First-principles data

amorphous form of InGaZnO4, O atom (bonded to 1 In, 2 Ga and 1 Zn; 3.66 Å from the defect) at interstitial H (charge -1; as a hydroxyl; nearest metals Ga at 2.2 Å, Zn at 2.3 Å, Ga at 2.7 Å, Ga at 2.7 Å and In at 3.0 Å) by LAK on r2SCAN geometries (remark: such values missed their lab check; a learned potential made the glass; metals trap two of the electrons, and in HSE06 such forms are almost never as stable as charge +1) -> C_Q(¹⁷O) 2.66 MHz